Crystal & System & Method & Upward displacement of the TiF after 153.4 fs [angstrom] \\
\hline
clean TiN(100) surface after addition of 2.8 F/nm² & recoil ejection of TiF from the surface, one run with TiF recoiling as a unit at an initial 8.526 eV along the outward normal, bound to the surface by 5 Ti–N bonds, its Ti starting 1.82 Å below the uppermost atom, 0.71 nm² supercell at 0 K & r2SCAN molecular dynamics & 3.52 \\